alpha-quartz SiO$_2$, N-Mg pair (N$_\text{O}$–Mg$_\text{Si}$), charge 0, spin 1/2, about C1 symmetry, nucleus: O with 2 Si at 1.62 to 1.64 Å, 2.71 Å from the atom with the most spin / r2SCAN on HSE06 geometries (remark: in a test radical the isotropic part was over 25% off the all-electron value) / ¹⁷O A$_{iso}$: -4.19 MHz / ¹⁷O axial hyperfine parameter b with A∥ = a + 2b: -1.45 MHz
I⁺ fragment ion production via e⁻ + BI$_2$ → BI + I⁺ + 2e⁻ in the gas phase / ωB97M-V//ωB97X-D3(BJ) (remark: not checked against measurements) / 0 K thermochemical threshold energy: 12.31 eV
Si$_3$N$_4$/GaN structure with polar interfaces, N atom (bonded to 1 H at 1.01 Å and 2 Si at 1.71 to 1.73 Å; 4.8 Å into the amorphous Si3N4 from the interface at the N face (000-1) of GaN) in a stack / PBEsol ΔSCF on HSE06 geometries (remark: atoms' shifts narrowly missed their lab check; one small model of the interface; includes this model's interface dipole) / N 1s core-electron binding energy shift (ΔCEBE), with the GaN interior average set to zero: 0.73 eV / initial-state component of the nitrogen 1s chemical shift from the mean peak position inside the GaN: -0.48 eV / ΔBE(N 1s) from final-state screening (vs. GaN interior average): 1.21 eV
Cu (111), bare, HfCl4 adsorbed on a full inhibitor layer of pivalic acid (bound by tBuCOOH → C5H9O2* + ½ H2; 3.4 per nm²), A = 1.48 nm², P = 10 Pa / transition-state theory on r2SCAN+rVV10 (remark: not checked against measurements; with estimated vibrations) / base-10 logarithm of the equilibrium fractional coverage of the intact adsorbate at 250 °C, without reactions: -10.1
InGaZnO4 (P2/m), Sn on In's site next to a vacancy of In, Ga and Zn ordered in rows, charge -1, spin 1/2, on the In site with 6 O at a mean 2.19 Å and the In site with 6 O at a mean 2.19 Å, about C1 symmetry / HSE / integrated spin density summed over all Ga sites: 0.00 electrons / integrated spin density summed over all In sites: -0.01 electrons / integrated spin density summed over all O sites: 1.00 electrons / integrated spin density summed over all Sn sites: 0.00 electrons / integrated spin density summed over all Zn sites: 0.01 electrons
regular network Al-O bond near the interface of a-Al$_2$O$_3$ with an a-HfO$_2$ overlayer, 0.3 Å into the amorphous Al2O3 from interface 2, total charge 0, reaction: among the atoms of Al-O + H2, a step that breaks H-H and forms Hf-H, Hf-H and O-H / HISS (remark: one path at one site in one model; not checked against measurements) / energy difference between final and initial states, E$_f$ − E$_i$: 0.82 eV
clean Si(001)-(2×1) surface, band of the antisymmetric N-H stretch of NH2 bonded to Si (one mode per cell) at the reacting site after the step NH3(g) → NH2* + H* (at the two atoms of one dimer (bare Si and bare Si)), A$_{cell}$ = 2.4 nm² / r2SCAN+rVV10 (remark: the product may have lower forms) / d$_{avg}$ of the bonds involved in the stretching mode: 1.010 Å / interatomic force constant along the bond axis, from the Cartesian Hessian: 42.5 eV/Å²
(Al, F) co-doped rutile TiO$_2$ with 1 Al replacing Ti and 1 F replacing O in 8 formula units, lowest-energy configuration found, (110) film epitaxially strained to IrO$_2$, space group Cm / GGA-PBEsol (remark: not checked against measurements) / lowest Γ-point optical phonon frequency (24-atom cell, no LO-TO splitting): 63 cm^-1 / maximum zone-center optical frequency ω$_{max}$ for the 24-atom cell excluding LO-TO splitting: 844 cm^-1
gas-phase dissociative ionization e⁻ + In(tBu)2 → In(tBu) + tBu⁺ + 2 e⁻ / B2GP-PLYP-D3(BJ)//ωB97X-D3(BJ) (remark: not checked against measurements) / 0 K thermochemical threshold energy: 7.40 eV
4H-SiC, substitutional Mo on the Si site (Mo$_\text{Si}$), most favourable atomic arrangement for each defect charge / DD-r2SCAN (remark: its two charges lie on unlike sites or axes; not checked against measurements) / ε(+2/+1) − E$_v$: 0.61 eV / pressure coefficient of ε(+2/+1) − E$_V$: 5 meV/GPa / pressure derivative of the (+2/+1) level depth below the conduction-band minimum: -2 meV/GPa
the aqueous equilibrium [SnCl3(OH)(H2O)2] + Cl⁻ + H⁺ ⇌ [SnCl4(H2O)2] + H2O / DLPNO-CCSD(T)/CBS//B3LYP-D4 plus ωB97M-V/SMD solvation with no outer waters and a literature proton hydration energy (remark: not checked against measurements, and ωB97M-V/SMD's mean absolute error on binding constants is 8.1 log units) / decimal logarithm of the equilibrium constant K at 25 °C: 7.9
Au_ad on free-standing ML 2H-WTe$_2$ / HSE (remark: such sites, shapes and spins missed their lab check) / h_Au above the outer atomic plane (q = 0): 2.15 Å / Q$_B$(Au) at q = 0: -0.22 e / total spin magnetisation (q = -1): 0.0 μB / Au–Te bond length to the nearest neighbor (q = -1): 3.02 Å / h_Au above the outer atomic plane (q = -1): 2.26 Å / Q$_B$(Au) at q = -1: -0.51 e